Computed values

Crystal	Case	Method	Remark	Integrated IR absorption intensity per cell, polarised along the surface normal [km/mol]
Si(100)-(2×1):H with one H bonded to each Si of every dimer	band of the bend of SiH bonded to three Si (10 modes per cell) at the reacting site before the step Si-H* + Hf(MeCp)2Me(OMe) → Si-Hf(MeCp)2(OMe)* + CH4, lateral cell size 1.2 nm²	PBEsol	not checked against measurements	0.7